| crystal | symmetry | case | theory | remark | result | experiment |
|---|---|---|---|---|---|---|
| CuCd2InS4 | I-42m, no. 121 | - | the RPA on formation and cohesion (on PBEsol's orbitals) | - | RPA cohesive energy 2.95 eV per atom; E_f (RPA) -0.68 eV per atom | - |
| Pb6Nb2S11 | P-3, no. 147 | - | r2SCAN | - | V/N 31.2 A^3/atom | - |
| YOsIrB2 | Fdd2, no. 43 | - | PBE | - | bulk modulus B 197 GPa | - |
| BiZnO2Cl | P21/m, no. 11 | - | HSE06+D3 | - | V/N 17.4 A^3/atom | - |
| In2TeS | R3m | temperature: 300 | Boltzmann equation in r²SCAN+rVV10 | - | average lattice thermal conductivity at room temperature from the Boltzmann transport equation with r2SCAN 6.70 W/m·K | - |
| Ta5Ni2Ge | Fmmm, no. 69 | spin-restricted | r2SCAN | - | theoretical E_gap 0.00 eV | - |
| LiB6C | Amm2 | - | PBE | - | heat of formation -0.18 eV per atom | - |
| Sc3NbH8 | Pm-3m | - | r2SCAN | - | V/N 8.6 A^3/atom | - |
| BaMg2Bi2 | P-3m1, no. 164 | - | HSEsol | - | heat of formation -0.79 eV per atom | - |
| Li2Fe2MoO5 | C2/m, no. 12 | - | r²SCAN+U | - | heat of formation -1.86 eV per atom | - |
| Cu2TcO3 | C2/m, no. 12 | - | r2SCAN | - | mass density 6.28 g/cm3; E_compound − E_competing phases 101 meV atom⁻¹; cohesive energy of the solid 4.75 eV per atom | - |
| PrB3 | P2/m | no spin | PBE | - | heat of formation -0.36 eV per atom | - |
| TmAlSi | Cmcm, no. 63 | - | r2SCAN | - | mass density 6.60 g/cm3; E_compound − E_competing phases -10 meV atom⁻¹; total DOS at the Fermi energy 0.27 per eV per atom | - |
| V2NiAl7 | I4/mmm, no. 139 | - | r2SCAN | - | heat of formation -0.38 eV per atom | - |
| Cs2AgP | Cmcm, no. 63 | - | HSE06 | - | heat of formation -0.33 eV per atom | - |
| chromium antimonate | I41md, no. 109 | start: r²SCAN | G0W0 from r²SCAN | - | r2SCAN+G0W0 band gap 2.22 eV; smallest direct QP gap between same-spin bands from single-shot GW on r2SCAN 2.71 eV; energy separation between spin-up and spin-down conduction band edges from one-shot GW on r2SCAN 0.00 eV; quasiparticle spin splitting of the VB edge in r²SCAN-based G_0W_0 0.00 eV | - |
| IrSiS | P21/c, no. 14 | - | r2SCAN | - | heat of formation -0.72 eV per atom | - |
| titanium monohydride | Fm-3m, no. 225 | - | r2SCAN | - | mass density 4.07 g/cm3; E_compound − E_competing phases 59 meV atom⁻¹; cohesive energy of the solid 3.87 eV per atom; total DOS at the Fermi energy 0.78 per eV per atom | - |
| FePtSn2 | P-3m1 | - | PBE | - | mass density 10.22 g/cm3; E_compound − E_competing phases 113 meV atom⁻¹; cohesive energy of the solid 4.42 eV per atom; total DOS at the Fermi energy 0.56 per eV per atom | - |
| LiBeP | F-43m | - | r2SCAN | - | mass density 2.02 g/cm3; E_compound − E_competing phases 81 meV atom⁻¹; cohesive energy of the solid 3.51 eV per atom | LiBeP (anti-PbFCl type, P4/nmm): density 1.98 g/cm³ |
| Ba6Dy3GaO12 | P2/c, no. 13 | - | HSE06 | - | V/N 16.9 A^3/atom | - |
| thorium nitride bromide | P4/nmm, no. 129 | - | HSE06+D3 | - | net magnetic moment μ 0.00 μB per atom | - |
| Zr5SnBi2 | C2/m, no. 12 | - | PBE | - | net magnetic moment μ 0.00 μB per atom | - |
| CrVO3(OH) | Pm, no. 6 | - | r²SCAN+U+rVV10 fit to orders, Monte Carlo | - | Curie temperature from energy mapping 158 K | - |
| Lu2S3 | R-3c | - | r²SCANh | - | net magnetic moment μ 0.00 μB per atom | - |
| Na7AsTe2 | I4/mmm, no. 139 | - | HSE06 | - | theoretical E_gap 1.13 eV | - |
| La2NiGe3 | Fmmm | - | r2SCAN | - | V/N 22.3 A^3/atom | - |
| Mn4O3(AsO4)2 | P-1 | - | r²SCAN+U+rVV10 | - | net magnetic moment μ 0.00 μB per atom | - |
| CaMg5P4 | P-3m1, no. 164 | - | r2SCAN | - | heat of formation -0.96 eV per atom | - |
| RbLi3BeO3 | Cmcm, no. 63 | - | the RPA on the volume (on PBEsol's orbitals) | - | volume in the random-phase approximation 10.50 A^3/atom | - |
| Ca2Ni3F15 | R3, no. 146 | - | r²SCAN+U | the magnetic order is undecided | net magnetic moment μ 0.15 μB per atom | - |
| KPbCrF6 | F-43m, no. 216 | - | r²SCAN+U | - | theoretical smallest direct gap 3.57 eV | - |